Calculated properties

AsSeCl [P63mc], sheet, 5 layers
functional: rVV10
energy of cleavage: 0.58 J m-2